Computed values

* hexagonal HgGaSSe (P63mc), on the lattice of InGaSSe: r2SCAN+D4 density of states within about 0.2 eV of the Fermi level 0.594 states/eV per atom
* hexagonal CaAs (P63/mmc), started as wurtzite: MS-PBEl density of states within about 0.2 eV of the Fermi level 1.566 states/eV per atom, mean Fermi velocity 1.976 10⁵ m/s, energy relative to the P-62m structure 558.1 meV/atom
* monoclinic Ni3Au2Ga2 (C2/m), on the lattice of Pd3Au2Ga2: DFT (r2SCAN) density of states within about 0.2 eV of the Fermi level 0.605 states/eV per atom, shear modulus (Hill average) 10.00 GPa, Young's modulus (Hill average) 28.51 GPa, Poisson's ratio (Hill average) 0.425, longitudinal speed of sound in a polycrystal 2.711 km/s, transverse speed of sound in a polycrystal 0.977 km/s
* Co2AgCu3 (P4/mmm), on the lattice of Pt2AgCu3: AM05 density of states within about 0.2 eV of the Fermi level 1.168 states/eV per atom, spin polarisation near the Fermi level -73.05 %, largest spin moment on one atom 1.682 μB
* cubic MnPt2Li (Fm-3m): DFT (r2SCAN) (remark: not the ground state) density of states within about 0.2 eV of the Fermi level 0.263 states/eV per atom, mean Fermi velocity 8.178 10⁵ m/s, spin polarisation near the Fermi level 5.33 %, largest spin moment on one atom 3.888 μB
* monoclinic PtNb2S6 (C2/m), at 4.5 GPa: TM density of states within about 0.2 eV of the Fermi level 0.151 states/eV per atom
* ThSi2-type YSi2 (I41/amd), +3.6% biaxial strain in the (001) plane, other dimensions held: DFT (r2SCAN) density of states within about 0.2 eV of the Fermi level 0.443 states/eV per atom, energy relative to the unstrained cell 27.29 meV/atom, mean in-plane stress, positive in tension 5.568 GPa
* orthorhombic Ti3MoSi4 (Pmmm), +3% biaxial strain in the (001) plane: rSCAN density of states within about 0.2 eV of the Fermi level 0.544 states/eV per atom